Calculated properties

freestanding (101)-oriented rutile TiO2 (P42/mnm) film 6 cation layers thick, 2×1 supercell (50 Å²), on top and bottom faces alike 1 sets each of 3 O replaced by 2 N by r2SCAN+rVV10 (remark: not checked against measurements) -> tensile surface stress along the 9.17 Å in-plane lattice vector (compression negative) -3.84 N/m, surface stress f_⊥ (perpendicular to the 9.17 Å cell edge, positive for tension) -0.80 N/m, absolute in-plane shear surface stress parallel to the 9.17 Å cell edge 0.59 N/m